Simulation summary

Within PBEsol, TiNbZn₄ [F4̄3m, cubic] (-1.5% (001) biaxial strain) is found to have an electronic density of states near the Fermi level (within about 0.2 eV) of 1.080 states/eV per atom, a strain energy Es of 6.169 meV/atom and a ⟨σ∥⟩ (tension positive) of -4.307 GPa.
Sr₂CaBr₆ [C2/m, monoclinic] (-1.5% strain applied along the [001] axis) was studied in r2SCAN+D3(BJ), where its average volume per atom equals 34 Å³ per atom.
Within rev-vdW-DF2, La₄SiGeBr₄ [P2/m, monoclinic] (remark: doubtful) is found to have a hole effective mass (harmonic mean over directions) of 0.825 m0.
Ta₃Ge [I4̄, tetragonal] was studied in PBEsol, where its average volume per atom equals 17 Å³ per atom.
Pb₂MgGeS₄ [Pmm2, orthorhombic] was studied in PBEsol, where its softest optical mode frequency at q = 0 (negative if unstable) equals -109.8 cm-1.
Ba₂C₃ [Pnnm, orthorhombic] was studied in HSE06, where its calculated E_gap equals 1.3 eV.
PdNiIn₄ [P4/mmm, tetragonal] (lattice parameters set to PdAuIn₄ values) was studied in HSE12s+SOC, where its electronic density of states near the Fermi level (within about 0.2 eV) equals 0.349 states/eV per atom.
Ge3Si [P21/m] (+1% biaxial strain in the (001) plane) was studied in Tersoff (force field), where its average volume per atom equals 22 Å³ per atom.
Within PBEsol, RuCoAg2Al6 [P3m1] (-3.6% biaxial strain in the (10-10) plane, other dimensions held) is found to have an electronic density of states near the Fermi level (within about 0.2 eV) of 0.333 states/eV per atom, a strain energy Es of 42.86 meV/atom and a ⟨σ∥⟩ (tension positive) of -13.22 GPa.
Within PET-OMat-S (machine-learned potential), PbSn₄HgSe₆ [P2/m, monoclinic] (remark: without LO-TO splitting) is found to have a highest optical phonon frequency at Γ of 150 cm-1.
Within r2SCAN, MgZnGa₂Al₂O₈ [Imm2, orthorhombic] (remark: doubtful) is found to have a hole effective mass (harmonic mean over directions) of 2.250 m0.
SrZnSSe [R3m, rhombohedral] was studied in PBEsol, where its formation enthalpy equals -1.2 eV/atom.